First-principles data

Q: What does r2SCAN give for Zr₅Pt₃ (P6₃/mcm)?
A: The magnetic moment per atom is 0.00 Bohr magnetons per atom.

Q: What does r2SCAN+U give for the (100) face of CuCrTeO₆ (Pc) (remark: may be polar)?
A: The surface energy per unit area is 0.92 J/m².

Q: What does r2SCAN+rVV10 give for the (102) surface of AgCd2AlTe4 (I-4)?
A: The surface energy per unit area is 0.41 J/m².

Task: estimate the r2SCAN+rVV10 result for Rb₃InBi₂ (Ibam).
Answer: theoretical density 4.88 g/cm³, energy relative to the most stable decomposition products -6 meV per atom and energy of cohesion 2.19 eV/atom

Q: What does r2SCAN+rVV10 give for ZrTi₄Be₅ (P4/mmm)?
A: The magnetic moment per atom is 0.00 Bohr magnetons per atom.

Task: estimate the r2SCAN result for In₄Sb₂Se₉ (P2₁/m).
Answer: high-frequency dielectric constant ε∞ (r2SCAN) 9.59

Q: What does r2SCAN give for Nb₁₆CoRu₈B₁₆ (P1) (spin-restricted)?
A: The ΔEf is -0.58 eV/atom.

Task: estimate the r2SCAN+rVV10 result for Sr₂CuIn₃ (P3m1).
Answer: calculated energy band gap 0.00 eV